transition-state theory on r2SCAN+rVV10 (no better than guessing on published processes) run on bare W(110) vs. a-SiO₂ (4.1 OH/nm²), initial uptake of (tert-butylimido)tris(dimethylamido)tantalum after the inhibitor aniline (100 Pa; a full layer wherever it stays), precursor at 10 Pa (remark: this method missed its lab check on sticking probabilities; first steps on ideal surfaces, not a film's selectivity; one patch of a glass that a learned potential made; the slab has a lower form; this approach missed its lab check on selectivity; uptake on W(110) is rough) finished: log10 of the W(110)/SiO₂ uptake rate ratio at 150 °C = -1.8, log10 of the W(110)/SiO₂ uptake rate ratio at 250 °C = -3.5, log10 of the W(110)/SiO₂ uptake rate ratio at 350 °C = -4.5